TiN(111) + 1 ML O (next-layer N sites) + 1/3 ML H (on O), reaction O-H* + butanal → O-(butanal·H)*, simulation cell cross-section 0.93 nm² | r2SCAN+rVV10 (remark: not checked against measurements) | reaction energy (from the separated reactants to the adsorbed products, with the surface annealed): -0.89 eV
elementary step Al(CH$_3$)ClI* → AlClI* + CH$_3$* on Al$_3$Sc(111) with mixed Al/Sc termination | harmonic transition-state theory on RPBE//rev-vdW-DF2 | log10 of the forward rate constant in s⁻¹ (200 °C): 1.4 | log10 of the forward rate constant in s⁻¹ (300 °C): 3.3 | log10 of the forward rate constant in s⁻¹ (400 °C): 4.6 | log10 of the backward rate constant in s⁻¹ (300 °C, per site at unit coverages): 7.4 | log10 of the reaction probability per collision from the gas (300 °C): -5.2
the 180° domain wall on (10-10) in wurtzite ZnO, the zigzag inversion boundary IDB*, at -1% biaxial strain across the polar axis | HSE06 on r2SCAN+rVV10 geometries (remark: not checked against measurements) | wall energy: 152.2 mJ/m² | barrier for the whole wall to move one step: 262.6 mJ/m²
defect pyrochlore PbSnO$_3$, at equilibrium lattice parameters | DFT (LDA) (remark: not checked against measurements; the defect-pyrochlore cell's phonons weren't tested) | energy relative to the perovskite phase: 328.1 meV per formula unit
zinc-blende InP, gold at the indium position (AuIn), spin state with total moment 1 μB for defect charge -1 and 0 μB for defect charge -2 | DD-r2SCAN (remark: from an extrapolated curve; such barriers missed their lab check, and real ones can be far lower) | classical capture barrier from the configuration-coordinate curves (hole capture at charge -2): 1.17 eV
ligand-exchange equilibrium [NbOF$_3$(OH)(H$_2$O)]⁻ + HF ⇌ [NbOF$_4$(H$_2$O)]⁻ + H$_2$O in water | ωB97M-V/SMD//B3LYP-D4 with 12 explicit outer waters (remark: not checked against measurements, and ωB97M-V/SMD's mean absolute error on binding constants is 1.8 log units) | log10 of the equilibrium constant at 25 °C: 6.6 | standard Gibbs energy of reaction at 25 °C: -37.4 kJ/mol
InGaZnO$_4$ [P2/m], silver at the gallium position (AgGa), 0 charge state, Ga and Zn arranged in ordered rows | DFT (r2SCAN) (remark: such values missed their lab check, which had only other elements) | initial-state Ga 2p binding-energy shift from the perfect crystal (one atom 3.1 Å from the defect's centre): 0.04 eV | initial-state Zn 2p binding-energy shift from the perfect crystal (mean over 2 atoms 3.1 Å from the defect's centre): 0.10 eV | initial-state Ga 2p binding-energy shift from the perfect crystal (mean over 2 atoms 3.4 Å from the defect's centre): -0.14 eV | initial-state Zn 2p binding-energy shift from the perfect crystal (mean over 2 atoms 3.4 Å from the defect's centre, the lower in value of 2 sorts there): -0.09 eV | initial-state Zn 2p binding-energy shift from the perfect crystal (mean over 2 atoms 3.4 Å from the defect's centre, the higher in value of 2 sorts there): -0.03 eV | initial-state In 3d binding-energy shift from the perfect crystal (one atom 3.7 Å from the defect's centre): 0.08 eV
sinoite (Si$_2$N$_2$O), oxygen-on-nitrogen antisite neighboring a silicon vacancy defect (ON–VSi), net charge +1 e | DFT (r2SCAN) (remark: such values missed their lab check) | initial-state N 1s binding-energy shift from the perfect crystal (one atom 4.4 Å from the defect's centre): 0.97 eV
H$_2$ adsorbed on the Ru(0001) surface precovered with 5.9 × 10^14 C$_2$H$_5$/cm², cell cross-section 1.02 nm^2 | RPBE//rev-vdW-DF2 (remark: a rough estimate, and no saddle) | energy to press the molecule through the layer, relative to the gas: 0.57 eV
S⁻ + As channel in DEA to gaseous AsS | PBE0-D3(BJ)//ωB97X-D3(BJ) (remark: not checked against measurements) | thermochemical threshold energy at 0 K: 1.93 eV
amorphous HfO$_2$ surface with an OH density of 6.7 nm⁻², benzoic acid adsorbed, 1.19 nm² periodic slab, gas held at 10 Pa | transition-state theory on rev-vdW-DF2//r2SCAN+rVV10 (remark: not checked against measurements; one patch of a glass that a learned potential made) | log10 of the equilibrium fractional coverage by the intact molecule, ignoring reactions (250 °C): -0.8
free-standing wurtzite (P6_3mc) AlN(0001) slab with 2 cation layers, 2×2 cell, with 3 × (OH⁻ added on the positive face and H⁺ added on the negative face) per 33 Å² cell, faces named by its polarization as cut | r2SCAN+rVV10 (remark: not checked against measurements; the film left that phase as it relaxed, and what it became depends on the search; the phase may yet survive in DFT; rough, as the bare film leaves this phase) | energy change from the bare film (per pair of charges put on the faces, taking up H2O, negative if favorable): -2.452 eV
the reaction B2* → 2 B* on Rh(111) | harmonic transition-state theory on optB88-vdW//rev-vdW-DF2 (remark: the same calculation in rev-vdW-DF2 missed its lab check on barriers) | log10 of the forward rate constant in s⁻¹ (200 °C): 6.8 | log10 of the forward rate constant in s⁻¹ (300 °C): 7.9 | log10 of the forward rate constant in s⁻¹ (400 °C): 8.7 | log10 of the backward rate constant in s⁻¹ (300 °C, per site at unit coverages): 7.2
Mo(OH)* dissociation to MoO* and H* on Mo/Si-terminated t-MoSi$_2$(110) | rev-vdW-DF2 (remark: this method puts whole depositions too far uphill) | reaction energy (each species adsorbed separately): 0.05 eV
Ta(CH$_3$)$_3$Cl* → Ta(CH$_3$)$_2$Cl* + CH$_3$* on TaN(10-11) (ε phase, N-term.) | harmonic transition-state theory on r2SCAN+rVV10//rev-vdW-DF2 (remark: the same calculation in rev-vdW-DF2 missed its lab check on barriers) | log10 of the forward rate constant in s⁻¹ (200 °C): 7.7 | log10 of the forward rate constant in s⁻¹ (300 °C): 8.6 | log10 of the forward rate constant in s⁻¹ (400 °C): 9.2 | log10 of the backward rate constant in s⁻¹ (300 °C, per site at unit coverages): 3.4
aqueous cleavage of the Si-H bond of Si(OSiH3)3-H (a cluster model of silicon's native oxide) by HF with acetic acid, explicit solvation by 3 extra waters, 1 molar etchant in preassociated form, associative channel | ωB97M-V/C-PCM//B3LYP-D4 (remark: this method missed its lab check; the change with temperature is unreliable) | log10 of the Eyring rate per bond in s⁻¹ (80 °C, 1 mol/L of preassociated etchant): -2.8
zinc-blende AlSb, zinc at the aluminum position (ZnAl), defects of charge -1 at 1 × 10²⁰ cm⁻³, no scattering by free electrons or holes | r2SCAN + T-matrix and Boltzmann transport (remark: this method missed its lab check on dopants that give free carriers; the defect's scattering is probably a little low) | mean phonon-defect scattering rate from the force-constant change alone (0.5 THz): 0.0031 ns⁻¹ | mean phonon-defect scattering rate from the force-constant change alone (1 THz): 0.064 ns⁻¹ | mean phonon-defect scattering rate from the force-constant change alone (1.5 THz): 1.2 ns⁻¹ | mean phonon-defect scattering rate from the force-constant change alone (2 THz): 8.7 ns⁻¹ | mean phonon-defect scattering rate from the force-constant change alone (3 THz): 11 ns⁻¹
single gas-phase pair of neutral Mo and Tl atoms, zero of energy at infinitely separated atoms, lowest electronic state obtained | scalar-relativistic ωB97M-V (remark: not checked against measurements; lacks spin-orbit coupling, which matters here) | interaction energy (1.8 Å apart): 11.17 eV | interaction energy (2 Å apart): 4.778 eV | interaction energy (2.2 Å apart): 1.586 eV | interaction energy (2.4 Å apart): 0.090 eV | interaction energy (2.6 Å apart): -0.729 eV
one Al atom on suspended single-layer 1H-WSe$_2$ containing one W vacancy | RPBE on r2SCAN+rVV10 geometries (remark: the same calculation in r2SCAN+rVV10 missed its lab check) | binding energy (at its deepest site, against the free atom, positive if bound): 5.74 eV | energy relative to an adatom on the pristine sheet (at its deepest site): -5.36 eV
non-crystalline In–Ga–Zn oxide with [In]:[Ga]:[Zn] = 5:1:3, In atom (with a share of the trapped electrons; neighbours O at 2.11, 2.14, 2.16 and 2.16 Å; nearest metal In at 2.80 Å; 5.32 Å from the defect) at interstitial H (charge -1; as a hydroxyl; nearest metals Ga at 2.4 Å, Ga at 2.6 Å, Zn at 2.6 Å, In at 2.7 Å and In at 2.8 Å) | r2SCAN ΔSCF (remark: not checked against measurements; a learned potential made the glass; it may ionize in a larger cell; metals trap two of the electrons, and in HSE06 such forms are almost never as stable as charge +1; includes a lasting rearrangement of the glass; without the cell's charged background, about 0.2 eV higher per unit of positive charge) | core-level In 3d binding-energy shift (relative to its element's mean in the defect-free film): -0.60 eV
gas-phase reaction of IrH(PF$_3$)$_3$ with H$_2$ giving the oxidative-addition product IrH$_3$(PF$_3$)$_3$ | ωB97M-V on a saddle from the learned potential OrbMol-v2 (remark: not checked against measurements; DFT didn't confirm this saddle) | transition-state electronic energy relative to the separated reactants (singlet path, step 1 of 2): -5.9 kJ/mol | transition-state electronic energy relative to the separated reactants (singlet path, step 2 of 2): -72.9 kJ/mol
Re4 cluster adsorbed on monolayer WSe$_2$, non-reacted adsorption configuration | HSE06+D3(BJ)//r2SCAN+rVV10 (remark: the same calculation in r2SCAN+rVV10 missed its lab check) | energy of the heaped or upright form less the flat-lying form: -0.13 eV
tetragonal (P42/nmc) Hf0.5Zr0.5O2 with Gd on 12.5% of the cation sites and compensating vacancies on 3.12% of the O sites, clamped to the polar phase's (001) plane at 0% biaxial strain, in its own lowest orientation, one quasi-random Hf14Zr14Gd4O62 cell | r2SCAN+rVV10 (remark: the tetragonal cell is distorted, and is tetragonal only on average) | effective coordination number of O: 3.4 | mean bond length of O: 2.167 Å
acidic Si-O hydrolysis of Si(OH)$_3$-OHf(OH)$_3$ (Hf silicate cluster) with H$_3$O⁺(aq), explicit solvation by 3 further H2O, 1 mol dm⁻³ etchant, by an associative mechanism | PBE0-D3(BJ)/SMD//B3LYP-D4 (remark: this method missed its lab check; the metal has fewer neighbors than in many solids, so may react far more easily than its film; the metal may hold too few waters; forms with a further bridge, which can be much lower, were left out) | Gibbs energy barrier at 25 °C (largest rise from the reactants or any minimum reached first): 76.1 kJ/mol | log10 of the Eyring rate per bond in s⁻¹ (25 °C, 1 mol/L of etchant): -0.5
one indium atom on an unsupported 1T-phase ZrS$_2$ monolayer with one sulfur vacancy on the upper side | RPBE on r2SCAN+rVV10 geometries (remark: not checked against measurements; the saddle is unconfirmed) | barrier to pass through the sheet from where it lands (from above): 3.41 eV | barrier to pass through the sheet from where it lands (from below): 3.57 eV
ordered Ge$_{0.25}$Si$_{0.75}$ [P-4m2], iridium at the germanium position (IrGe), alloy with an ordered atomic arrangement | hybrid DFT (HSE06) (remark: this method missed its lab check on levels) | zero phonon line (electron capture at charge +1): 0.48 eV | relaxation energy (electron capture at charge +1): 0.13 eV | mean phonon energy (electron capture at charge +1): 32 meV | lower bound on the Huang Rhys factor (electron capture at charge +1): 4.1 | classical barrier to nonradiative capture (electron capture at charge +1): 0.23 eV | emission peak if radiative (electron capture at charge +1): 0.35 eV
Mo(110) (clean surface), MoO2Cl2 adsorbed on a full inhibitor layer of trimethoxy(phenyl)silane (bound by SiPh(OMe)3 → SiC9H13O3* + ½ H2; 1.3 per nm²), simulation cell cross-section 1.54 nm² | rev-vdW-DF2//r2SCAN+rVV10 (remark: not checked against measurements) | molecular adsorption energy (negative if bound): -4.27 eV
Si(100)-(2×1) with H-Si-Si-H surface dimers (one H per dimer atom), reaction Si-H* + Ru(tmm)(CO)3 → Si-Ru(CO)3(tmm·H)* (Ru(tmm)(CO)3 = tricarbonyl(trimethylenemethane)ruthenium) at a full inhibitor layer of butylphosphonic acid (bound by BuPO3H2 + H* → PC4H10O3* + H2; 5.1 per nm²), simulation cell cross-section 1.18 nm² | r2SCAN+rVV10 (remark: not checked against measurements; a surface atom is drawn up, over an unknown barrier; from a constrained structure, not a true saddle; its electronic state is in doubt; other bonds change too) | transition-state energy (relative to the separated reactants): 5.86 eV | activation barrier (from the adsorbed state): 6.31 eV | shift of the transition-state energy by the inhibitor (inhibited less uninhibited surface, each at its best site): 4.67 eV
W [Im-3m], sulfur interstitial (S$_{\mathrm{i}}$), H$_2$S and H$_2$ partial pressures of 1 bar each, compound formation neglected | r2SCAN+rVV10 on rescaled r2SCAN geometries (remark: not checked against measurements) | log10 of the solubility in S atoms per host atom (100 °C): -86.2 | log10 of the solubility in S atoms per host atom (400 °C): -48.9 | log10 of the solubility in S atoms per host atom (800 °C): -31.5
gaseous GaMe2(NCO), name: (isocyanato)dimethylgallium | r2SCAN-D4//ωB97X-D3(BJ) (remark: not checked against measurements) | vertical ionization energy: 9.39 eV | adiabatic ionization energy: 9.10 eV | adiabatic electron affinity: 0.61 eV | anion vertical detachment energy: 1.61 eV
Ba$_3$Rh$_4$Ge$_{16}$ [I4/mmm], r²SCAN geometry | DFT-PBEsol | mean Fermi velocity: 4.19 ×10⁵ m/s
gas-phase reaction TiF3Cl → TiF3 + Cl | r2SCAN-D4//PBE0-D3(BJ) | bond dissociation enthalpy at 298 K: 427.0 kJ/mol